Relaxed structures from a DFT study of the etch step (*O)2SiF2 + HF(g) + HF(g) → (*O)SiF3 + *OH + HF(g) (HF breaking the Si-O back bond, with a second HF as the proton's relay; once the site has reacted with 1 HF) on α-cristobalite SiO2(101) with 4.9 NH2 per nm²

They can include metastable forms, forms that only their symmetry keeps from distorting, and reference structures, such as a clean host or a free molecule. Many lattices were held, and may come from another functional. Learned potentials proposed many of the starting structures, and made any amorphous part.

A slab (4 F, 25 H, 7 N, 56 O and 32 Si atoms), relaxed in r2SCAN+rVV10 with the first 40 atoms held:
124
Lattice="12.8567 0 0 -2.0524 12.6918 0 0 0 25" pbc="T T F"
H 7.08 2.814 6
H 3.353 5.987 6
H -0.375 9.16 6
H 8.755 12.333 6
H 1.73 0.184 6.474
H 10.859 3.357 6.474
H 7.132 6.53 6.474
H 3.405 9.703 6.474
O 5.86 1.102 7.332
O 2.133 4.275 7.332
O 11.262 7.448 7.332
O 7.535 10.621 7.332
Si 6.589 2.542 7.355
Si 2.862 5.715 7.355
Si -0.866 8.888 7.355
Si 8.264 12.061 7.355
Si 2.254 0.295 7.843
O 9.267 0.518 7.774
Si 11.383 3.467 7.843
O 5.539 3.691 7.774
Si 7.656 6.64 7.843
O 1.812 6.864 7.774
Si 3.929 9.813 7.843
O 10.941 10.037 7.774
O 0 2.816 7.898
O 9.129 5.989 7.898
O 5.402 9.162 7.898
O 1.675 12.335 7.898
Si 5.232 0.017 8.345
O 2.383 1.84 8.29
Si 1.505 3.19 8.345
O 11.512 5.013 8.29
Si 10.634 6.363 8.345
O 7.785 8.186 8.29
Si 6.907 9.536 8.345
O 4.058 11.358 8.29
O 7.806 2.577 8.414
O 4.078 5.75 8.414
O 0.351 8.923 8.414
O 9.481 12.096 8.414
Si 9.103 1.721 8.847
O 10.408 2.671 8.87
Si 5.377 4.894 8.85
O 6.68 5.849 8.865
Si 1.648 8.066 8.854
O 2.956 9.02 8.864
Si 10.778 11.237 8.853
O -0.771 12.19 8.865
O 5.302 0.621 9.845
O 1.516 3.824 9.825
O 10.657 7.019 9.815
O 6.991 10.138 9.836
O 8.871 1.132 10.342
O 5.175 4.322 10.345
O 10.555 10.679 10.35
O 1.442 7.513 10.354
H 5.362 11.894 10.837
Si 4.608 0.495 11.301
O 0.059 2.235 11.335
Si 0.871 3.635 11.291
O 9.156 5.471 11.315
Si 10.013 6.841 11.277
Si 6.332 9.971 11.295
O 5.565 8.563 11.432
O 1.822 11.758 11.387
O 3.561 1.707 11.516
O 5.282 11.19 11.495
O -0.128 4.867 11.59
O 9.011 8.08 11.572
Si 9.44 1.43 11.837
Si 5.706 4.498 11.863
Si 1.979 7.712 11.87
Si -1.731 10.887 11.854
O 10.868 0.712 12.016
O 7.179 3.848 12.016
O 3.458 7.071 12.003
O -0.258 10.249 11.957
O 9.612 3.006 12.135
O 5.822 6.055 12.292
O 2.091 9.264 12.302
O -1.652 12.449 12.259
O 5.758 0.666 12.423
Si 12.401 1.125 12.402
O 2.055 3.648 12.393
Si 8.697 4.328 12.363
O 11.197 6.832 12.374
Si 4.979 7.429 12.435
O 7.516 10.071 12.426
Si 1.251 10.649 12.428
Si 3.371 2.768 12.747
O 4.68 3.724 12.843
Si -0.34 5.967 12.774
Si 8.843 9.135 12.789
O 8.387 0.795 12.882
O 0.964 6.93 12.862
O 10.125 10.114 12.871
Si 6.933 0.531 13.486
H 7.589 11.174 13.684
N 8.942 4.922 13.938
N -0.221 1.76 13.961
N 5.203 8.011 14.025
N 1.408 11.288 13.98
H -0.391 2.753 14.107
H 8.802 5.917 14.104
H 1.261 12.282 14.13
N 3.165 1.955 14.225
H 4.864 8.945 14.228
F 4.861 11.839 14.237
N -0.583 5.195 14.271
N 8.588 8.352 14.271
H 11.299 5.075 14.533
H 7.611 8.182 14.496
F 7.823 11.642 14.487
F 6.673 1.614 14.613
H 2.209 1.858 14.551
H 8.585 4.382 14.715
H 12.307 1.224 14.754
H 4.951 7.393 14.786
H 1.18 10.749 14.801
H 3.813 2.128 14.978
H -0.023 5.479 15.061
H 9.075 8.726 15.078
H 8.844 10.967 15.546
F 9.435 10.569 16.164

A slab (3 F, 24 H, 7 N, 56 O and 32 Si atoms), relaxed in r2SCAN+rVV10 with the first 40 atoms held:
122
Lattice="12.8567 0 0 -2.0524 12.6918 0 0 0 25" pbc="T T F"
H 7.08 2.814 6
H 3.353 5.987 6
H -0.375 9.16 6
H 8.755 12.333 6
H 1.73 0.184 6.474
H 10.859 3.357 6.474
H 7.132 6.53 6.474
H 3.405 9.703 6.474
O 5.86 1.102 7.332
O 2.133 4.275 7.332
O 11.262 7.448 7.332
O 7.535 10.621 7.332
Si 6.589 2.542 7.355
Si 2.862 5.715 7.355
Si -0.866 8.888 7.355
Si 8.264 12.061 7.355
Si 2.254 0.295 7.843
O 9.267 0.518 7.774
Si 11.383 3.467 7.843
O 5.539 3.691 7.774
Si 7.656 6.64 7.843
O 1.812 6.864 7.774
Si 3.929 9.813 7.843
O 10.941 10.037 7.774
O 0 2.816 7.898
O 9.129 5.989 7.898
O 5.402 9.162 7.898
O 1.675 12.335 7.898
Si 5.232 0.017 8.345
O 2.383 1.84 8.29
Si 1.505 3.19 8.345
O 11.512 5.013 8.29
Si 10.634 6.363 8.345
O 7.785 8.186 8.29
Si 6.907 9.536 8.345
O 4.058 11.358 8.29
O 7.806 2.577 8.414
O 4.078 5.75 8.414
O 0.351 8.923 8.414
O 9.481 12.096 8.414
Si 9.103 1.722 8.841
Si 1.649 8.065 8.848
O 10.409 2.672 8.87
Si 5.376 4.893 8.852
O 6.684 5.842 8.866
O 2.955 9.017 8.867
Si 10.779 11.238 8.854
O -0.775 12.194 8.865
O 5.283 0.629 9.844
O 1.544 3.843 9.817
O 10.677 7.003 9.822
O 6.922 10.165 9.831
O 8.895 1.144 10.339
O 5.167 4.316 10.347
O 1.428 7.485 10.34
O 10.581 10.672 10.356
Si 4.537 0.373 11.25
O 1.677 11.657 11.183
O 0.208 2.172 11.323
Si 0.952 3.608 11.293
O 9.278 5.369 11.323
Si 10.069 6.783 11.295
O 5.695 8.319 11.265
Si 6.301 9.825 11.285
O 3.502 1.593 11.517
O -0.093 4.789 11.636
O 9.056 7.993 11.627
O 5.057 10.766 11.689
Si 9.53 1.356 11.801
Si 2.014 7.65 11.838
H 5.126 11.721 11.81
O 10.984 0.685 11.905
O 7.234 3.802 11.931
Si 5.738 4.404 11.858
O 3.488 7.003 11.929
Si -1.734 10.833 11.873
O -0.284 10.144 12.04
O 9.617 2.899 12.268
O 2.118 9.207 12.268
Si 1.256 10.575 12.32
O -1.579 12.389 12.303
Si 12.494 1.082 12.372
O 2.152 3.648 12.376
Si 8.73 4.263 12.367
O 5.801 5.927 12.399
O 11.266 6.791 12.38
Si 5.017 7.341 12.361
O 7.493 9.951 12.375
O 5.637 0.329 12.46
Si 3.405 2.675 12.733
O 8.545 0.547 12.828
O 4.772 3.538 12.824
Si -0.287 5.917 12.792
Si 8.81 9.102 12.791
O 1.029 6.865 12.862
O 10.095 10.09 12.879
H 3.265 12.418 13.162
N 1.608 11.319 13.819
N -0.209 1.74 13.937
N 8.904 4.901 13.937
N 5.192 8.07 13.901
H 4.901 9.039 13.965
H 1.198 12.228 14.031
H -0.387 2.736 14.055
H 8.733 5.898 14.059
N 3.133 1.887 14.222
Si 8.048 0.657 14.327
N -0.545 5.174 14.304
N 8.561 8.336 14.294
H 2.158 1.84 14.506
F 7.273 1.993 14.631
H 11.336 5.069 14.568
H 7.587 8.256 14.571
H 1.65 10.746 14.65
H 12.251 1.226 14.712
H 8.486 4.385 14.701
H 4.834 7.559 14.696
F 5.075 12.139 14.721
H 3.734 2.12 14.999
H 0.019 5.456 15.091
H 9.148 8.587 15.075
F 9.271 0.638 15.325

A slab (3 F, 24 H, 7 N, 56 O and 32 Si atoms), relaxed in r2SCAN+rVV10 with the first 40 atoms held:
122
Lattice="12.8567 0 0 -2.0524 12.6918 0 0 0 25" pbc="T T F"
H 7.08 2.814 6
H 3.353 5.987 6
H -0.375 9.16 6
H 8.755 12.333 6
H 1.73 0.184 6.474
H 10.859 3.357 6.474
H 7.132 6.53 6.474
H 3.405 9.703 6.474
O 5.86 1.102 7.332
O 2.133 4.275 7.332
O 11.262 7.448 7.332
O 7.535 10.621 7.332
Si 6.589 2.542 7.355
Si 2.862 5.715 7.355
Si -0.866 8.888 7.355
Si 8.264 12.061 7.355
Si 2.254 0.295 7.843
O 9.267 0.518 7.774
Si 11.383 3.467 7.843
O 5.539 3.691 7.774
Si 7.656 6.64 7.843
O 1.812 6.864 7.774
Si 3.929 9.813 7.843
O 10.941 10.037 7.774
O 0 2.816 7.898
O 9.129 5.989 7.898
O 5.402 9.162 7.898
O 1.675 12.335 7.898
Si 5.232 0.017 8.345
O 2.383 1.84 8.29
Si 1.505 3.19 8.345
O 11.512 5.013 8.29
Si 10.634 6.363 8.345
O 7.785 8.186 8.29
Si 6.907 9.536 8.345
O 4.058 11.358 8.29
O 7.806 2.577 8.414
O 4.078 5.75 8.414
O 0.351 8.923 8.414
O 9.481 12.096 8.414
Si 9.1 1.719 8.847
O 10.408 2.669 8.87
Si 5.376 4.89 8.855
O 6.681 5.846 8.866
Si 1.649 8.065 8.852
O 2.957 9.023 8.875
Si 10.78 11.239 8.85
O -0.772 12.192 8.867
O 5.267 0.647 9.827
O 1.565 3.861 9.808
O 10.664 7.007 9.822
O 6.921 10.169 9.829
O 8.882 1.139 10.347
O 1.452 7.49 10.349
O 10.577 10.664 10.345
O 5.183 4.309 10.352
Si 4.673 0.437 11.315
O 0.276 2.176 11.312
Si 0.997 3.622 11.293
O 9.297 5.362 11.336
Si 10.076 6.781 11.304
O 5.705 8.34 11.285
Si 6.338 9.832 11.293
O 1.944 11.648 11.345
H 4.256 10.564 11.504
O 3.558 1.567 11.626
O -0.058 4.793 11.642
O 9.051 7.98 11.658
O 5.148 10.87 11.718
O 11.054 0.692 11.799
Si 9.581 1.331 11.783
Si 2.041 7.655 11.848
Si -1.674 10.827 11.838
O 7.262 3.795 11.936
Si 5.77 4.403 11.859
O 3.518 7.006 11.937
O -0.203 10.164 11.913
O 9.649 2.874 12.249
H 6.618 0.053 12.31
Si 12.544 1.072 12.332
O 2.174 9.212 12.278
O -1.53 12.38 12.272
O 5.831 0.607 12.429
O 2.202 3.669 12.366
Si 8.765 4.234 12.367
O 5.852 5.935 12.376
O 11.29 6.796 12.37
Si 5.049 7.333 12.376
O 7.541 10.001 12.359
Si 1.298 10.586 12.39
Si 3.441 2.703 12.789
Si -0.264 5.925 12.793
Si 8.854 9.128 12.796
O 8.707 0.478 12.879
O 4.801 3.58 12.856
O 1.049 6.879 12.867
O 10.175 10.067 12.857
N -0.204 1.71 13.907
N 8.965 4.851 13.944
N 5.244 8.042 13.92
N 1.41 11.233 13.944
H 4.961 9.01 14.03
H -0.397 2.697 14.054
H 8.754 5.834 14.1
H 1.407 12.238 14.086
N 3.156 1.974 14.299
N -0.522 5.187 14.306
N 8.591 8.411 14.318
Si 6.85 12.577 14.339
H 2.179 1.847 14.544
H 11.36 5.081 14.571
H 7.611 8.281 14.554
F 5.84 11.416 14.635
F 8.308 12.038 14.596
H 12.315 1.156 14.682
H 8.635 4.296 14.722
H 4.92 7.51 14.717
H 1.046 10.744 14.747
H 3.703 2.266 15.095
H 0.046 5.466 15.092
H 9.106 8.772 15.108
F 8.665 1.002 15.426

A slab (3 F, 24 H, 7 N, 56 O and 32 Si atoms), relaxed in r2SCAN+rVV10 with the first 40 atoms held:
122
Lattice="12.8567 0 0 -2.0524 12.6918 0 0 0 25" pbc="T T F"
H 7.08 2.814 6
H 3.353 5.987 6
H -0.375 9.16 6
H 8.755 12.333 6
H 1.73 0.184 6.474
H 10.859 3.357 6.474
H 7.132 6.53 6.474
H 3.405 9.703 6.474
O 5.86 1.102 7.332
O 2.133 4.275 7.332
O 11.262 7.448 7.332
O 7.535 10.621 7.332
Si 6.589 2.542 7.355
Si 2.862 5.715 7.355
Si -0.866 8.888 7.355
Si 8.264 12.061 7.355
Si 2.254 0.295 7.843
O 9.267 0.518 7.774
Si 11.383 3.467 7.843
O 5.539 3.691 7.774
Si 7.656 6.64 7.843
O 1.812 6.864 7.774
Si 3.929 9.813 7.843
O 10.941 10.037 7.774
O 0 2.816 7.898
O 9.129 5.989 7.898
O 5.402 9.162 7.898
O 1.675 12.335 7.898
Si 5.232 0.017 8.345
O 2.383 1.84 8.29
Si 1.505 3.19 8.345
O 11.512 5.013 8.29
Si 10.634 6.363 8.345
O 7.785 8.186 8.29
Si 6.907 9.536 8.345
O 4.058 11.358 8.29
O 7.806 2.577 8.414
O 4.078 5.75 8.414
O 0.351 8.923 8.414
O 9.481 12.096 8.414
Si 9.1 1.72 8.844
O 10.408 2.668 8.874
Si 5.376 4.893 8.851
O 6.681 5.848 8.865
Si 1.649 8.065 8.852
O 2.956 9.019 8.865
Si 10.778 11.237 8.854
O -0.774 12.192 8.864
O 5.286 0.615 9.845
O 1.556 3.862 9.809
O 10.666 7.028 9.812
O 6.975 10.153 9.829
O 8.869 1.127 10.346
O 5.179 4.319 10.346
O 1.444 7.493 10.347
O 10.561 10.68 10.353
H 5.446 11.946 10.915
Si 4.595 0.456 11.307
O 0.233 2.22 11.326
Si 0.968 3.658 11.292
O 9.22 5.459 11.316
Si 10.048 6.848 11.287
Si 6.324 9.965 11.29
O 1.737 11.739 11.314
O 5.527 8.568 11.4
O 5.269 11.192 11.495
O 3.604 1.711 11.551
O -0.081 4.845 11.611
O 9.05 8.077 11.612
O 11.018 0.733 11.831
Si 9.565 1.41 11.783
Si 5.751 4.496 11.85
Si 2 7.696 11.854
Si -1.717 10.86 11.857
O 7.23 3.86 11.968
O 3.471 7.038 11.987
O -0.271 10.162 11.971
O 9.653 2.976 12.143
Si 12.518 1.111 12.35
Si 8.743 4.31 12.345
O 5.857 6.059 12.27
O 2.118 9.255 12.259
O -1.559 12.419 12.266
O 2.156 3.71 12.385
O 11.244 6.827 12.371
Si 4.99 7.419 12.408
O 7.495 10.037 12.402
Si 1.241 10.621 12.381
O 5.701 0.524 12.49
H 4.222 12.436 12.538
Si 3.438 2.786 12.766
Si -0.302 5.958 12.779
Si 8.819 9.169 12.798
O 8.652 0.665 12.909
O 4.765 3.717 12.866
O 0.998 6.926 12.87
O 10.111 10.143 12.887
N -0.23 1.741 13.925
N 8.982 4.893 13.93
N 1.418 11.261 13.935
N 5.207 8.003 14.001
H -0.405 2.733 14.074
H 8.792 5.879 14.097
H 1.344 12.262 14.082
H 4.867 8.938 14.195
N 3.175 2.013 14.254
N -0.559 5.192 14.28
N 8.568 8.385 14.29
Si 8.673 0.052 14.366
H 11.32 5.077 14.532
H 7.59 8.264 14.539
F 5.59 11.568 14.51
H 2.22 1.94 14.582
H 12.293 1.19 14.703
H 8.634 4.337 14.701
H 4.937 7.387 14.757
H 1.147 10.739 14.753
F 8.04 12.202 14.781
H 3.845 2.101 15.001
H -0.005 5.478 15.073
H 9.108 8.692 15.085
F 8.287 1.144 15.433

A slab (3 F, 24 H, 7 N, 56 O and 32 Si atoms), relaxed in r2SCAN+rVV10 with the first 40 atoms held:
122
Lattice="12.8567 0 0 -2.0524 12.6918 0 0 0 25" pbc="T T F"
H 7.08 2.814 6
H 3.353 5.987 6
H -0.375 9.16 6
H 8.755 12.333 6
H 1.73 0.184 6.474
H 10.859 3.357 6.474
H 7.132 6.53 6.474
H 3.405 9.703 6.474
O 5.86 1.102 7.332
O 2.133 4.275 7.332
O 11.262 7.448 7.332
O 7.535 10.621 7.332
Si 6.589 2.542 7.355
Si 2.862 5.715 7.355
Si -0.866 8.888 7.355
Si 8.264 12.061 7.355
Si 2.254 0.295 7.843
O 9.267 0.518 7.774
Si 11.383 3.467 7.843
O 5.539 3.691 7.774
Si 7.656 6.64 7.843
O 1.812 6.864 7.774
Si 3.929 9.813 7.843
O 10.941 10.037 7.774
O 0 2.816 7.898
O 9.129 5.989 7.898
O 5.402 9.162 7.898
O 1.675 12.335 7.898
Si 5.232 0.017 8.345
O 2.383 1.84 8.29
Si 1.505 3.19 8.345
O 11.512 5.013 8.29
Si 10.634 6.363 8.345
O 7.785 8.186 8.29
Si 6.907 9.536 8.345
O 4.058 11.358 8.29
O 7.806 2.577 8.414
O 4.078 5.75 8.414
O 0.351 8.923 8.414
O 9.481 12.096 8.414
Si 9.1 1.719 8.847
O 10.408 2.67 8.87
Si 5.376 4.89 8.855
O 6.681 5.846 8.866
Si 1.649 8.065 8.852
O 2.957 9.022 8.875
Si 10.78 11.238 8.85
O -0.772 12.192 8.867
O 5.266 0.648 9.827
O 1.565 3.861 9.807
O 10.665 7.008 9.822
O 6.921 10.17 9.829
O 8.883 1.14 10.347
O 1.453 7.49 10.349
O 10.577 10.664 10.345
O 5.183 4.309 10.352
Si 4.672 0.439 11.315
O 0.276 2.18 11.315
Si 0.998 3.625 11.293
O 9.298 5.365 11.337
Si 10.077 6.784 11.303
O 5.703 8.343 11.287
Si 6.337 9.835 11.293
O 1.942 11.651 11.346
H 4.254 10.558 11.518
O 3.559 1.571 11.626
O -0.057 4.798 11.64
O 9.052 7.984 11.654
O 5.147 10.872 11.716
O 11.054 0.695 11.801
Si 9.58 1.333 11.784
Si 2.041 7.658 11.848
Si -1.676 10.828 11.838
O 7.262 3.797 11.937
Si 5.769 4.405 11.86
O 3.517 7.008 11.94
O -0.205 10.163 11.915
O 9.648 2.876 12.249
H 6.617 0.052 12.305
Si 12.545 1.074 12.334
O 2.174 9.216 12.276
O -1.53 12.381 12.27
O 5.832 0.606 12.428
O 2.204 3.673 12.365
Si 8.765 4.237 12.368
O 5.852 5.938 12.374
O 11.29 6.799 12.369
Si 5.048 7.335 12.378
O 7.54 10.003 12.359
Si 1.296 10.588 12.39
Si 3.441 2.706 12.789
Si -0.264 5.928 12.793
Si 8.854 9.13 12.795
O 8.706 0.48 12.879
O 4.801 3.583 12.858
O 1.048 6.884 12.869
O 10.173 10.07 12.858
N -0.201 1.71 13.908
N 8.964 4.854 13.945
N 5.245 8.043 13.922
N 1.405 11.234 13.945
H 4.966 9.011 14.034
H -0.387 2.699 14.055
H 8.758 5.837 14.099
H 1.417 12.239 14.087
N 3.156 1.975 14.299
N -0.523 5.186 14.304
N 8.589 8.409 14.315
Si 6.846 12.579 14.339
H 2.178 1.84 14.536
H 11.357 5.073 14.561
H 7.609 8.279 14.551
F 5.846 11.408 14.631
F 8.308 12.054 14.604
H 12.311 1.159 14.682
H 8.629 4.301 14.723
H 4.92 7.51 14.719
H 1.018 10.754 14.742
H 3.691 2.28 15.098
H 0.034 5.473 15.094
H 9.107 8.761 15.106
F 8.642 1 15.426

A slab (3 F, 24 H, 7 N, 56 O and 32 Si atoms), relaxed in r2SCAN+rVV10 with the first 40 atoms held:
122
Lattice="12.8567 0 0 -2.0524 12.6918 0 0 0 25" pbc="T T F"
H 7.08 2.814 6
H 3.353 5.987 6
H -0.375 9.16 6
H 8.755 12.333 6
H 1.73 0.184 6.474
H 10.859 3.357 6.474
H 7.132 6.53 6.474
H 3.405 9.703 6.474
O 5.86 1.102 7.332
O 2.133 4.275 7.332
O 11.262 7.448 7.332
O 7.535 10.621 7.332
Si 6.589 2.542 7.355
Si 2.862 5.715 7.355
Si -0.866 8.888 7.355
Si 8.264 12.061 7.355
Si 2.254 0.295 7.843
O 9.267 0.518 7.774
Si 11.383 3.467 7.843
O 5.539 3.691 7.774
Si 7.656 6.64 7.843
O 1.812 6.864 7.774
Si 3.929 9.813 7.843
O 10.941 10.037 7.774
O 0 2.816 7.898
O 9.129 5.989 7.898
O 5.402 9.162 7.898
O 1.675 12.335 7.898
Si 5.232 0.017 8.345
O 2.383 1.84 8.29
Si 1.505 3.19 8.345
O 11.512 5.013 8.29
Si 10.634 6.363 8.345
O 7.785 8.186 8.29
Si 6.907 9.536 8.345
O 4.058 11.358 8.29
O 7.806 2.577 8.414
O 4.078 5.75 8.414
O 0.351 8.923 8.414
O 9.481 12.096 8.414
Si 9.1 1.72 8.844
O 10.408 2.668 8.874
Si 5.376 4.893 8.851
O 6.681 5.848 8.865
Si 1.648 8.065 8.852
O 2.955 9.018 8.865
Si 10.779 11.237 8.854
O -0.774 12.192 8.865
O 5.285 0.615 9.845
O 1.557 3.861 9.809
O 10.666 7.028 9.812
O 6.975 10.154 9.829
O 8.87 1.127 10.347
O 5.179 4.32 10.346
O 1.443 7.493 10.347
O 10.561 10.68 10.353
H 5.445 11.948 10.923
Si 4.594 0.455 11.306
O 0.233 2.221 11.327
Si 0.968 3.659 11.292
O 9.22 5.459 11.316
Si 10.049 6.848 11.287
Si 6.323 9.963 11.29
O 1.735 11.739 11.313
O 5.527 8.566 11.398
O 5.266 11.188 11.496
O 3.603 1.711 11.55
O -0.081 4.846 11.61
O 9.052 8.077 11.613
O 11.018 0.734 11.832
Si 9.565 1.41 11.784
Si 5.751 4.496 11.85
Si 2 7.695 11.854
Si -1.717 10.86 11.857
O 7.231 3.859 11.968
O 3.47 7.038 11.986
O -0.271 10.162 11.972
O 9.654 2.976 12.144
Si 8.743 4.31 12.344
O 5.856 6.059 12.271
O 2.118 9.255 12.258
O -1.559 12.42 12.265
Si 12.518 1.111 12.35
O 2.156 3.71 12.384
O 11.245 6.827 12.372
Si 4.989 7.419 12.407
O 7.494 10.036 12.402
Si 1.241 10.621 12.381
O 5.698 0.52 12.491
H 4.212 12.427 12.543
Si 3.438 2.785 12.766
Si -0.301 5.958 12.779
Si 8.819 9.169 12.798
O 8.65 0.665 12.908
O 4.765 3.716 12.866
O 0.998 6.926 12.871
O 10.111 10.144 12.887
N -0.229 1.74 13.926
N 8.981 4.893 13.93
N 1.42 11.261 13.933
N 5.206 8.005 14
H -0.406 2.731 14.075
H 8.789 5.88 14.094
H 1.347 12.262 14.082
H 4.862 8.939 14.192
N 3.176 2.012 14.253
N -0.559 5.192 14.28
N 8.568 8.385 14.289
Si 8.655 0.058 14.367
H 11.32 5.081 14.534
H 7.59 8.268 14.541
F 5.565 11.579 14.507
H 2.221 1.94 14.581
H 12.295 1.187 14.703
H 8.632 4.338 14.7
H 4.939 7.389 14.757
H 1.159 10.737 14.753
F 8.015 12.204 14.797
H 3.845 2.104 15.001
H -0.003 5.476 15.073
H 9.112 8.687 15.084
F 8.264 1.157 15.425

A slab (3 F, 24 H, 7 N, 56 O and 32 Si atoms), relaxed in r2SCAN+rVV10 with the first 40 atoms held:
122
Lattice="12.8567 0 0 -2.0524 12.6918 0 0 0 25" pbc="T T F"
H 7.08 2.814 6
H 3.353 5.987 6
H -0.375 9.16 6
H 8.755 12.333 6
H 1.73 0.184 6.474
H 10.859 3.357 6.474
H 7.132 6.53 6.474
H 3.405 9.703 6.474
O 5.86 1.102 7.332
O 2.133 4.275 7.332
O 11.262 7.448 7.332
O 7.535 10.621 7.332
Si 6.589 2.542 7.355
Si 2.862 5.715 7.355
Si -0.866 8.888 7.355
Si 8.264 12.061 7.355
Si 2.254 0.294 7.843
O 9.266 0.518 7.774
Si 11.383 3.467 7.843
O 5.539 3.691 7.774
Si 7.656 6.64 7.843
O 1.812 6.864 7.774
Si 3.929 9.813 7.843
O 10.942 10.037 7.774
O 0 2.816 7.898
O 9.129 5.989 7.898
O 5.402 9.162 7.898
O 1.675 12.335 7.898
Si 5.232 0.017 8.345
O 2.383 1.84 8.29
Si 1.505 3.19 8.345
O 11.512 5.013 8.29
Si 10.634 6.363 8.345
O 7.785 8.186 8.29
Si 6.907 9.536 8.345
O 4.058 11.358 8.29
O 7.806 2.577 8.414
O 4.078 5.75 8.414
O 0.351 8.923 8.414
O 9.48 12.096 8.414
Si 9.103 1.721 8.842
Si 1.649 8.065 8.848
O 10.41 2.672 8.871
Si 5.376 4.893 8.852
O 6.684 5.842 8.867
O 2.955 9.017 8.868
Si 10.779 11.238 8.854
O -0.775 12.194 8.866
O 5.283 0.632 9.843
O 1.547 3.846 9.815
O 10.679 7.003 9.822
O 6.923 10.166 9.831
O 8.893 1.143 10.341
O 5.167 4.318 10.348
O 1.429 7.485 10.339
O 10.581 10.674 10.356
Si 4.538 0.376 11.249
O 1.68 11.659 11.18
O 0.21 2.177 11.322
Si 0.955 3.613 11.292
O 9.279 5.374 11.326
Si 10.072 6.786 11.296
O 5.7 8.318 11.266
Si 6.304 9.825 11.286
O 3.501 1.593 11.52
O -0.089 4.794 11.635
O 9.062 7.998 11.627
O 5.059 10.764 11.691
Si 9.532 1.357 11.801
Si 2.017 7.653 11.836
H 5.124 11.72 11.811
O 10.988 0.687 11.898
O 7.236 3.804 11.931
Si 5.739 4.405 11.859
O 3.49 7.007 11.927
Si -1.731 10.837 11.873
O -0.282 10.147 12.037
O 9.621 2.901 12.263
O 2.12 9.21 12.264
Si 1.258 10.578 12.317
O -1.575 12.393 12.3
Si 12.496 1.086 12.369
O 2.156 3.653 12.375
Si 8.733 4.264 12.367
O 5.8 5.926 12.404
O 11.269 6.793 12.382
Si 5.02 7.342 12.362
O 7.497 9.952 12.375
O 5.644 0.331 12.454
Si 3.406 2.677 12.734
O 8.554 0.549 12.836
O 4.776 3.536 12.825
Si -0.282 5.922 12.792
Si 8.815 9.106 12.792
O 1.034 6.87 12.862
O 10.097 10.097 12.881
H 3.276 12.423 13.16
N 1.61 11.321 13.816
N -0.211 1.744 13.934
N 8.907 4.899 13.939
N 5.193 8.073 13.901
H 4.907 9.045 13.963
H 1.198 12.228 14.03
H -0.388 2.74 14.051
H 8.739 5.896 14.06
N 3.133 1.893 14.224
Si 8.059 0.659 14.336
N -0.537 5.179 14.305
N 8.568 8.338 14.294
H 2.157 1.842 14.505
F 7.299 2.003 14.64
H 11.346 5.079 14.576
H 7.595 8.253 14.572
H 1.652 10.747 14.646
H 12.244 1.231 14.708
H 8.486 4.384 14.701
H 4.831 7.566 14.697
F 5.072 12.15 14.726
H 3.729 2.134 15.002
H 0.038 5.451 15.088
H 9.155 8.589 15.075
F 9.28 0.621 15.335

A slab (3 F, 24 H, 7 N, 56 O and 32 Si atoms), relaxed in r2SCAN+rVV10 with the first 40 atoms held:
122
Lattice="12.8567 0 0 -2.0524 12.6918 0 0 0 25" pbc="T T F"
H 7.08 2.814 6
H 3.353 5.987 6
H -0.375 9.16 6
H 8.755 12.333 6
H 1.73 0.184 6.474
H 10.859 3.357 6.474
H 7.132 6.53 6.474
H 3.405 9.703 6.474
O 5.86 1.102 7.332
O 2.133 4.275 7.332
O 11.262 7.448 7.332
O 7.535 10.621 7.332
Si 6.589 2.542 7.355
Si 2.862 5.715 7.355
Si -0.866 8.888 7.355
Si 8.264 12.061 7.355
Si 2.254 0.295 7.843
O 9.267 0.518 7.774
Si 11.383 3.467 7.843
O 5.539 3.691 7.774
Si 7.656 6.64 7.843
O 1.812 6.864 7.774
Si 3.929 9.813 7.843
O 10.941 10.037 7.774
O 0 2.816 7.898
O 9.129 5.989 7.898
O 5.402 9.162 7.898
O 1.675 12.335 7.898
Si 5.232 0.017 8.345
O 2.383 1.84 8.29
Si 1.505 3.19 8.345
O 11.512 5.013 8.29
Si 10.634 6.363 8.345
O 7.785 8.186 8.29
Si 6.907 9.536 8.345
O 4.058 11.358 8.29
O 7.806 2.577 8.414
O 4.078 5.75 8.414
O 0.351 8.923 8.414
O 9.481 12.096 8.414
Si 9.104 1.722 8.838
Si 10.778 11.239 8.85
O 10.41 2.674 8.87
Si 5.374 4.891 8.857
O 6.683 5.841 8.867
Si 1.649 8.064 8.85
O 2.954 9.02 8.867
O -0.772 12.192 8.868
O 1.549 3.887 9.788
O 10.662 6.977 9.836
O 6.958 10.156 9.83
O 5.263 0.618 9.864
O 8.886 1.127 10.321
O 1.446 7.482 10.343
O 10.57 10.672 10.347
O 5.166 4.312 10.354
Si 4.651 0.393 11.343
O 0.391 2.131 11.315
Si 1.013 3.621 11.275
Si 10.093 6.714 11.321
O 5.752 8.298 11.28
Si 6.355 9.796 11.282
O 9.366 5.268 11.363
O 1.885 11.641 11.37
O 11.118 0.68 11.692
O 3.59 1.543 11.734
O -0.098 4.727 11.652
O 9.052 7.9 11.682
O 5.124 10.765 11.671
H 5.293 11.715 11.718
Si 9.607 1.234 11.76
Si 2.052 7.606 11.838
Si -1.671 10.797 11.838
O 7.268 3.771 11.87
Si 5.78 4.387 11.854
O 3.537 6.977 11.893
O -0.204 10.131 11.888
Si 12.578 1.048 12.306
O 9.596 2.751 12.306
O 2.257 3.756 12.288
O 2.155 9.147 12.322
O -1.516 12.339 12.322
O 5.877 0.475 12.442
Si 8.766 4.148 12.374
O 5.856 5.909 12.398
O 11.308 6.764 12.388
Si 5.055 7.312 12.362
O 7.572 9.962 12.355
Si 1.299 10.518 12.384
O 8.783 0.235 12.761
Si 3.418 2.763 12.823
Si -0.258 5.873 12.802
O 1.08 6.789 12.847
Si 8.869 9.068 12.799
O 4.852 3.523 12.862
O 10.186 10.016 12.85
H 7.149 12.074 12.943
N -0.261 1.713 13.875
N 5.207 8.041 13.903
Si 6.383 0.536 13.953
H 12.342 2.693 13.986
N 8.918 4.767 13.955
H 4.868 8.995 13.981
N 1.427 11.139 13.956
H 8.694 5.749 14.096
H 1.015 12.037 14.172
F 7.274 1.797 14.258
N -0.519 5.15 14.318
N 8.596 8.389 14.333
N 2.919 2.309 14.366
H 1.929 2.123 14.483
F 5.006 11.902 14.462
H 12.231 1.169 14.644
H 11.376 5.082 14.631
H 7.624 8.286 14.605
H 8.532 4.212 14.707
H 4.883 7.506 14.697
H 1.393 10.523 14.754
F 5.178 0.728 14.964
H 3.502 1.799 15.006
H 0.125 5.303 15.078
H 9.182 8.648 15.112
